Calculated properties

Calculations on CuAu₄Ni (P4/mmm, tetragonal) with EAM (force field) yield a volume of 15.2 Å³ per atom.
Calculations on CoCrNb (Imma, orthorhombic) (P = 3 GPa) with r2SCAN+rVV10 yield a density of states within about 0.2 eV of the Fermi level of 1.225 states/eV per atom.
With PET-OMat-S (machine-learned potential), we obtain for Ga3AlAs2Sb2 (P3m1) an elastic constant C44 of 27.04 GPa, a Poisson's ratio (Hill average) of 0.246, a Vickers hardness (empirical estimate) of 4.784 GPa, a longitudinal speed of sound in a polycrystal of 4.392 km/s, a transverse speed of sound in a polycrystal of 2.548 km/s and an elastic Debye temperature of 281.4 K.
Calculations on Pb₃Ge₅ (R3m, rhombohedral) with PET-MAD-S 1.6 (machine-learned potential) yield a formation energy of 0.18 eV per atom.
Calculations on delafossite AlCuO₂ (R3̄m, rhombohedral) with r2SCAN yield a density of 5.140 g/cm³, a mean distance to the nearest neighbour of 1.872 Å and a mean distance from Al to its 6 nearest neighbours of 1.904 Å. In the lab, it shows a density of 5.06 g/cm³ (delafossite).
With PBEsol, we obtain for Cu8SnSi (P4/m) a volume of 12.4 Å³ per atom.
With HSE06, we obtain for B₂AsP (Cm, monoclinic) a formation energy of -0.28 eV per atom.
With LDA, we obtain for PbZr₃ (P6₃/mmc, hexagonal) a density of states within about 0.2 eV of the Fermi level of 0.818 states/eV per atom.